Calculated properties

r2SCAN predicts that Fe6CoPt2Ni (110) (P4mm) (film 7.7 angstroms in thickness) has a magnetization M of 2.15 μB per atom. PBEsol predicts that SrOsO3 (C2/m) has a minimum optical phonon frequency ω_min at the Γ point (imaginary modes negative) of 101.8 1/cm. BEEF-vdW predicts that CuBSSe (010) (Cc) (film 10.8 angstroms in thickness) has a CBM depth below vacuum of 4.08 eV. rVV10 predicts that a neutral vacant oxygen site (Va_O) in RbVOBr4 (C2) (28 atoms per supercell) (remark: doubtful: differences from other cells or methods may come from unequal k-meshes, smearings or other settings) has a highest spin magnetic moment among all atomic sites of 0.786 Bohr magnetons. MS0 predicts that CuCN2 (copper carbodiimide) (Cmcm) (remark: doubtful: it includes the strain energy of another functional's geometry) has a heat of formation of 0.40 eV/atom. PBEsol predicts that HgSnSe (11-20) (P3m1) (film 10.3 angstroms in thickness) has a specific surface energy of 0.27 J m-2. HISS+SOC predicts that Pb5CdS6 (P-3m1) has a calculated VBM–CBM gap of 0.70 eV. N12 predicts that a palladium substitutional on cobalt (Pd_Co) in CoSi4 (I4/mmm) (1 in every 5 substituted) has a density of states N(E) averaged over approximately EF ± 0.4 eV of 0.272 states/eV per atom. LDA predicts that Cu7Al (11-20) (R-3m) (film 6.4 angstroms in thickness) has a density of states N(E) averaged over approximately EF ± 0.2 eV of 0.289 states/eV per atom. WC predicts that Nb substituting for V in VSe (Cmcm) (1 in 16) has a calculated gap between the highest occupied and lowest unoccupied levels of 0.188 eV. LDA predicts that Ga6Al3As5TeSb3 (P3) (widely separated impurity pair) (remark: doubtful: it includes the strain energy of another functional's geometry) has a pair association energy (negative favors association) of -0.022 eV. HSE06 gives the (11-20) surface of RbNbCl6 (R-3) (4.7 Å film) an avg. NN distance rNN of 2.491 angstrom, a geometric slab thickness excluding atomic radii of 3.371 angstrom and a shortest interatomic contact of 2.347 angstrom. HSE03 gives LiCuAg3Zn4 (Imm2) a density of states N(E) averaged over approximately EF ± 0.4 eV of 0.240 states/eV per atom and a ΔE_mix vs. I4/mmm LiAg4Zn4 and I4/mmm LiCu4Zn4 of 13.38 meV per atom. rev-vdW-DF2 predicts that neutral interstitial aluminum (Al_i) in Y8GaAl2 (P-1) (33 atoms per supercell) has a density of states N(E) averaged over approximately EF ± 0.4 eV of 1.031 states/eV per atom. GW (G0W0@r²SCAN) predicts that Al4TiO8 (C2/m) has a calculated widest DOS gap near the Fermi level EF of 5.056 eV and a calculated gap between the highest occupied and lowest unoccupied levels of 5.056 eV. PBEsol predicts that Co3Pd3Ni (11-20) (R3m) (film 5.2 angstroms in thickness) has an avg. NN distance rNN of 2.407 angstrom, a geometric slab thickness excluding atomic radii of 4.152 angstrom and a shortest interatomic contact of 2.288 angstrom. HSE06 predicts that Ta3Nb2V2N7 (P3m1) has a heat of formation of -1.24 eV/atom. r2SCAN gives Cs3Rb3Bi2 (P3m1) a GH of 4.72 GPa, an isotropic Young's modulus in the Voigt–Reuss–Hill (VRH) scheme of 12.13 GPa, an elastic tensor component C11 of 17.41 GPa, an elastic tensor component C12 of 7.88 GPa and an elastic tensor component C13 of 3.63 GPa. r²SCAN+rVV10 predicts that LaRhPdIn2 (P4/nmm) has a density of states N(E) averaged over approximately EF ± 0.2 eV of 0.598 states/eV per atom. r²SCAN+SOC gives a silicon substitutional on arsenic (Si_As) (next to 3 B and 1 In) in InB5P3As3 (Cm) (1 in every 9 substituted) a density of states N(E) averaged over approximately EF ± 0.4 eV of 0.038 states/eV per atom. r2SCAN gives a neutral vacant niobium site (Va_Nb) in Ta2Nb2VN5 (P-6m2) (40 atoms per supercell) a density of states N(E) averaged over approximately EF ± 0.4 eV of 0.211 states/eV per atom. SOGGA predicts that a silver substitutional on magnesium (Ag_Mg) in MgSc2Au (P4/mmm) (doped with 12.5% silver) has a density of states N(E) averaged over approximately EF ± 0.4 eV of 0.772 states/eV per atom. HISS gives TlMnSbI6 (11-20) (P312) (film 11.3 angstroms in thickness) a calculated VBM–CBM gap of 3.00 eV. r2SCAN gives neutral hydrogen at an interstitial site (H_i) in MnV2ZrO6 (R3) (40-atom supercell, referenced to the pure elements) an E_f of 0.89 eV.